Calculated properties

Ga dangling bond (backed by three As) with Mg in place of the Ga near the interface of Al2O3 on In0.5Ga0.5As(110), depth 0.8 Å in In$_{0.5}$Ga$_{0.5}$As, interface 2 = lower (110) In$_{0.5}$Ga$_{0.5}$As face meeting Al$_2$O$_3$ by HISS (remark: one site in one model; a hybrid's energy for a metal is a doubtful reference; not checked against measurements) => passivation reaction energy (negative if exothermic) exchanging atoms with hcp Mg and α-Ga (Fermi level at mid-gap of In0.5Ga0.5As) -0.38 eV